Computed values

orthorhombic intermetallic V2RuIr (Immm, no. 71) / r2SCAN meta-GGA / largest spin moment within a sphere 0.73 μB
triclinic VOF3 (P1, no. 1) / r2SCAN with spin–orbit coupling / r2SCAN gap with the coupling 3.39 eV
monoclinic bismuth magnesium vanadium oxide BiMgVO5 (P2_1/c, no. 14) / r2SCAN meta-GGA / elastic constant (C44) 47.1 GPa / elastic constant (C55) 61.0 GPa / elastic constant (C66) 33.1 GPa / elastic constant (C15) -6.0 GPa / elastic constant (C25) -4.9 GPa / elastic constant (C35) -12.4 GPa
trigonal TlNO2 (P3_121, no. 152) / r2SCAN meta-GGA / mean Bader basin volume (Tl) 28.0 Å³ / mean Bader basin volume (N) 10.1 Å³ / mean Bader basin volume (O) 13.8 Å³
rhombohedral intermetallic Mg3MnRh3 (R-3m, no. 166) / r2SCAN meta-GGA / volume 16.4 Å³ per atom
Nd2Co(SO4)2(TeO3)2 (P-1) / r2SCAN+U / sizes of spin moments without 4f moments (with spin-orbit coupling, Co) 2.64 μB / net spin moment without 4f moments (with spin-orbit coupling) 3.00 μB per formula unit
K6HgF8 (R-3) / r2SCAN meta-GGA / electron mass (in the ab plane) 1.1 m_e / electron mass (along c) 1.2 m_e
monoclinic potassium technetium oxide K5TcO6 (C2/m, no. 12) / r2SCAN meta-GGA / mean electron mass 2.60 electron masses